DFT results

CaZnPN (P4/nmm) / DFT-HSE06 / mean density of states in a window of roughly ±0.2 eV centred on EF 0.083 states/eV per atom